Computed values

We ran HISS on ordered Hg<sub>0.25</sub>Cd<sub>0.75</sub>Se<sub>0.25</sub>Te<sub>0.75</sub> in Cm, #8 and found that its calculated smallest direct gap is 1.189 eV.